When MnCo₂In₃ (space group Cmmm) is calculated with HSE (remark: doubtful: the cell isn't fully relaxed), the volume per atom is 19.5 Å³ per atom.